## Li2TeS3 (P21/c), (010) surface, 17.0 Å film
DFT-HSE06 results
VBM depth below vacuum: 6.86 eV

## Ba₂PI (R3̄m), (112̄0) slab, 7.0 Å slab
DFT-PBEsol results
VBM depth below vacuum: 2.94 eV

## MgHgS₂ (Pmc2₁), (010) slab, 7.0 Å slab
HSEsol results
VBM depth below vacuum: 6.87 eV

## In₃Ga₂As₄Sb (R3m), (112̄0) slab, 6.4 Å slab
DFT-r2SCAN results
VBM depth below vacuum: 5.15 eV

## La₂GaN₃ (C2/c), (001) slab, 11.9 Å slab
r2SCAN+D3(BJ)-ATM+SOC results
VBM depth below vacuum: 4.00 eV

## La₂Hf₂O₅Se₂ (I4/mmm), (101) slab, 12.0 Å slab
r2SCAN+rVV10 results
VBM depth below vacuum: 4.15 eV

## Mg₂ZnN₂ (C2/m), (100) slab, 18.5 Å slab
r2SCAN+D3(BJ)-ATM results
VBM depth below vacuum: 4.50 eV

## sigma-Ni₂P₂O₇ (P2₁/c), (010) slab, 9.8 Å slab
DFT-r2SCAN results
remark: not the ground state
VBM depth below vacuum: 7.04 eV

## K₂OsO₂Cl₄ (I4/mmm), (101) slab, 16.3 Å slab
DFT-PBEsol results
VBM depth below vacuum: 5.91 eV

## monoclinic HfO₂ (P2₁/c), (100) slab, 10.0 Å slab
mBEEF results
VBM depth below vacuum: 7.74 eV

## KAgSe (P4/nmm), (100) slab, 13.3 Å slab
PBEsol+D3(BJ) results
VBM depth below vacuum: 3.42 eV

## K₂CuNbSe₄ (Fddd), (010) slab, 16.7 Å slab
DFT-r2SCAN results
VBM depth below vacuum: 4.77 eV

## AgPbSeF (P4/nmm), (100) slab, 6.1 Å slab
DFT-PBEsol results
VBM depth below vacuum: 4.27 eV

## AgCoCl₃, nanosheet
DFT-r2SCAN results
VBM depth below vacuum: 6.52 eV

## In₃Ga₂PAs₄ (Cm), (010) slab, 6.2 Å slab
DFT-PBEsol results
VBM depth below vacuum: 5.02 eV

## BeZnS₂ (Cm), (010) slab, 9.0 Å slab
BEEF-vdW results
VBM depth below vacuum: 6.57 eV

## LaO₂ (Immm), (010) slab, 13.2 Å slab
DFT-PBEsol results
VBM depth below vacuum: 4.74 eV

## Cd₂ZnSSe₂ (P3m1), (112̄0) slab, 4.1 Å slab
DFT-r2SCAN results
VBM depth below vacuum: 6.11 eV

## SrTiF6, (110) film, about 9 Å thick (on the ordered crystal's own axes)
HISS results
VBM depth below vacuum: 10.46 eV

## InAl4As3Sb2 (Imm2), (010) surface, 8.4 Å film
DFT-PBEsol results
VBM depth below vacuum: 4.92 eV

## InSb₂Se (P1̄), (010) slab, 20.9 Å slab
sX-LDA results
VBM depth below vacuum: 5.23 eV

## Pb₃SnS₄ (C2/m), (010) slab, 4.1 Å slab
DFT-r2SCAN results
VBM depth below vacuum: 4.92 eV

## In₂SeS (P6₃mc), nanosheet, 1 ML
r2SCAN+D3(BJ)-ATM+SOC results
remark: doubtful
VBM depth below vacuum: 6.49 eV

## Mg₂Zn₂Se₃Te (Cm), (010) slab, 8.3 Å slab
MS1 results
VBM depth below vacuum: 6.02 eV

## CdAs2 (P41212), (001) surface, 15.4 Å film
WC results
VBM depth below vacuum: 4.52 eV

## KBiO2 (C2/c), (100) surface, 9.6 Å film
mTASK results
VBM depth below vacuum: 4.96 eV

## Sr₂P₂O₇ (C2/m), (110) slab, 5.7 Å slab
vdW-DF-C09 results
VBM depth below vacuum: 4.99 eV

## MoO2Cl2 (Pmc21), sheet, 1 layer
DFT-HSE06 results
VBM depth below vacuum: 9.03 eV

## HgZnS₂, film with its surfaces parallel to the (112̄0) planes, roughly 8 angstroms thick, using the ordered phase's crystallographic axes, outermost sulfur atoms replaced by selenium
MS-B86bl results
VBM depth below vacuum: 5.66 eV

## BiSbTe₂Se, nanosheet
DFT-PBEsol results
VBM depth below vacuum: 5.29 eV

## BaHAt (P4/nmm), (100) slab, 7.1 Å slab
DFT-HSE06 results
VBM depth below vacuum: 5.19 eV

## RhAlCl6, Ni substituting for Rh in a sheet, 1 in 4
HSEsol results
VBM depth below vacuum: 7.87 eV